YMgB₅O₁₀ (P2₁/c) by r²SCAN + SOC => valence-band spin splitting 0.00 meV, linear spin-splitting coefficient for holes 0.00 eV Å, magnitude of the conduction-band spin splitting 0.00 meV, spin-splitting parameter α of the conduction band 0.00 eV Å
ScMg₂Pd₃ (Cmmm) by DFT (r2SCAN) => 3d-projected electron count per Sc site in the occupied bands 1.8, barycentre of the filled part of the Sc 3d band referenced to the Fermi energy -2.58 eV, 4d-projected electron count per Pd site in the occupied bands 9.5, barycentre of the filled part of the Pd 4d band referenced to the Fermi energy -3.41 eV
CsK₂CuF₆ (P2₁/c) by DFT (r2SCAN) => atomic volume 18 Å³ per atom
Sr₂Au₃In₆ (P-62m) by DFT (r2SCAN) => L* (CIELAB colour) 81, colour parameter a* 0.00, b* 1, chroma in the CIE L*a*b* colour space 1
CaAg (Pnma) by DFT (r2SCAN) => electronic density of states at the Fermi level N(EF) 0.53 per eV per atom
BiCo₄O₈ (C2/m) by r²SCAN+U => depth of the opposite-spin VBM below the overall VBM 0.01 eV, width of the fully spin-polarized energy window above the CBM 0.08 eV
Y2RhPt9 (P4/mmm) by DFT (r2SCAN) => net magnetic moment μ 0.2 μB per atom
La₂Rh₅Cu₅ (Pmmm) by DFT (r2SCAN) => atomic volume 16 Å³ per atom
Tl₂Ni₃F₈ (C2/m) by hybrid DFT (HSE06) => magnitude of the largest Ni magnetic moment within atomic spheres 1.75 Bohr magnetons
ordered Li₂Ge₀.₅Si₀.₅VO₅ (P-4m2) by r²SCAN+U => net magnetic moment μ 0.0 μB per atom
Ru₂Zn₆Ge (C2/m) by DFT (r2SCAN) => average QTAIM charge of Ru -0.53 e, average QTAIM charge of Zn 0.14 e, average QTAIM charge of Ge 0.20 e
LaYSe3 (Pnma) by r²SCAN+rVV10 shifted to the HSE06 gap => refractive index n along [100] at λ = 589 nm 3.08, nb(589 nm) 3.14, refractive index along the c axis at 589 nm 3.18